First-principles data

1. α-Ti (P63/mmc), Zr migration by the vacancy mechanism, path: the lowest for long-range travel, on Ti's site, paired with a vacancy of Ti: GGA-PBEsol (remark: a rival form or path lies close; it may have changed its form; this method missed its lab check) migration barrier at -1% strain under uniaxial stress along [100] in the most favourable orientation 0.600 eV
2. rhombohedral lanthanum aluminum oxide (No. 167), interstitial F diffusion, path: the lowest for long-range travel, charge -1: r²SCAN (remark: rough, as the host's stress is far from linear; a rival form or path lies close; depends on the cell's size; it may have changed its form; not checked against measurements) migration barrier at -1% strain under uniaxial stress along [100] in the most favourable orientation 0.676 eV